Crystal  Symmetry  System  Method  Remark  Formation enthalpy [eV]  expt.
B$_{2}$Ga$_{4}$P$_{5}$Sb  P3m1  neutral Ga-site vacancy (VGa) (site 1 of 4), 36-atom simulation cell, with respect to the elemental phases  rev-vdW-DF2  doubtful: it includes the strain energy of another functional's geometry  1.72  -
NbSe$_{2}$  P6$_{3}$/mmc  neutral Nb-site vacancy (VNb), supercell of 24 atoms, under niobium-rich conditions  DFT-PBE  doubtful: it includes the strain energy of another functional's geometry  3.98  -
SrCa  P4/mmm  neutral Sr vacancy, 32-atom cell, Sr-rich  DFT-PBEsol  -  1.15  -
LiNbO3-type LiO$_{3}$Ta  -  neutral O interstitial (O$_\text{i}$), 40-atom simulation cell, with respect to the elemental phases  DFT-PBE  doubtful: it includes the strain energy of another functional's geometry  2.00  -
AlGaNP  Pmm2  neutral Ga-on-P antisite defect (GaP), 32-atom simulation cell, with respect to the elemental phases  MACE-MPA-0 (machine-learned potential)  -  1.46  -
GeSb2Te4  R3m  neutral Te vacancy (next to 3 Sb), 28-atom cell, from the pure elements  PET-MAD-S 1.6 (machine-learned potential)  doubtful: it includes the strain energy of another functional's geometry  1.35  -
ordered Ge$_{0.75}$Si$_{0.25}$  Imm2  neutral Si-on-Ge antisite defect (SiGe) (next to 2 Ge and 2 Si), supercell of 32 atoms, under germanium-rich conditions  PET-MAD-S 1.6 (machine-learned potential)  -  -0.07  -
Ru2Pt  Immm  neutral Ru-on-Pt antisite, 27-atom cell, Ru-rich  DFT-PBE  doubtful: it includes the strain energy of another functional's geometry  0.20  -
Cl$_{5}$INa$_{6}$  Cmmm  neutral Na-site vacancy (VNa) (site 1 of 4), 24-atom simulation cell, with respect to the elemental phases  DFT-PBEsol  -  3.99  -
Al$_{2}$BiO$_{6}$Sc  R3  neutral Sc-site vacancy (VSc), 40-atom simulation cell, with respect to the elemental phases  DFT (LDA)  doubtful: it includes the strain energy of another functional's geometry  12.40  -
δ-Al$_{3}$Pd$_{2}$  -  neutral Al-on-Pd antisite defect (AlPd), supercell of 30 atoms, under palladium-rich conditions  DFT (LDA)  doubtful: it includes the strain energy of another functional's geometry  3.41  -
hcp Ag  P63/mmc  neutral Ag vacancy, 36-atom cell, from the pure elements  r2SCAN+rVV10  doubtful: it includes the strain energy of another functional's geometry  0.93  Ag (Fm-3m): vacancy formation energy = 1.09 eV (single vacancy, bulk and X-ray expansion)
TiVCN  P4/mmm  neutral N vacancy, 32-atom cell, from the pure elements  rev-vdW-DF2  doubtful: it includes the strain energy of another functional's geometry  2.65  -
In$_{7}$Pt$_{3}$  Im$\bar{3}$m  neutral Pt-on-In antisite defect (PtIn) (7-fold site), supercell of 40 atoms, under indium-rich conditions  PET-MAD-S 1.6 (machine-learned potential)  -  2.41  -
Cd3ZnS4  P-43m  neutral Cd interstitial, 32-atom cell, from the pure elements  MACE-MPA-0 (machine-learned potential)  -  2.38  -
O$_{3}$SnZn  R32  neutral Zn-site vacancy (VZn), 40-atom simulation cell, with respect to the elemental phases  DFT-PBE  doubtful: it includes the strain energy of another functional's geometry  6.19  -
rutile O$_{2}$Sn  P4$_{2}$/mnm  neutral F interstitial defect (F$_\text{i}$), supercell of 24 atoms, under oxygen-rich conditions  WC  doubtful: it includes the strain energy of another functional's geometry  1.16  -
Ge$_{2}$MoSi$_{2}$W  Cmmm  neutral W-site vacancy (VW), 36-atom simulation cell, with respect to the elemental phases  DFT-PBE  -  2.05  -
V3CN2  P-3m1  neutral C vacancy, 24-atom cell, from the pure elements  DFT-PBE  -  0.00  -
ordered Si$_{0.5}$Ge$_{0.5}$  Pm  neutral Si-site vacancy (VSi) (site 1 of 4), supercell of 32 atoms, under germanium-rich conditions  PW91  doubtful: it includes the strain energy of another functional's geometry  3.05  -
ordered Ge$_{0.25}$Si$_{0.75}$O$_{2}$  C2/m  neutral O-site vacancy (VO) (site 1 of 3), 36-atom simulation cell, with respect to the elemental phases  DFT-PBEsol  -  5.37  -
Mo$_{2}$NbS$_{8}$W  Pmm2  neutral W interstitial (W$_\text{i}$), 24-atom simulation cell, with respect to the elemental phases  optB88-vdW  doubtful: it includes the strain energy of another functional's geometry  1.49  -
CNTi$_{4}$  Cmmm  neutral Ti-site vacancy (VTi) (next to 1 C and 2 N), 24-atom simulation cell, with respect to the elemental phases  DFT-PBE  doubtful: it includes the strain energy of another functional's geometry  4.06  -
CoFe$_{6}$Pt  R$\bar{3}$m  neutral Pt-site vacancy (VPt), 32-atom simulation cell, with respect to the elemental phases  DFT-PBEsol  -  2.45  -